Calculated properties

Calculations on CdZn2O3 [Cc] with DFT-HSE06 yield a heat of formation of -1.3 eV/atom.
Calculations on trigonal SmCrTeO6 [P-31c] (transition: Néel) with HSE06 fit to orders yield a HSE06 Weiss constant from a fit to ordered spin states of -23 K.
With r2SCAN+rVV10, we obtain for AgCd2AlTe4 [I-42m] a calculated bandgap energy of 1.4 eV.
Calculations on Ba3Ru2O7 [I4/mmm] (j: 0.31, double counting: following, bands: pbesol, kelvin: 600) with PBEsol+DMFT at 600 K with J = 0.31 eV yield a magnetic-ion share of the DMFT DOS at the gap edge where that share is smaller (0 if gapless or if a wide band sets the gap) of 0.00 %.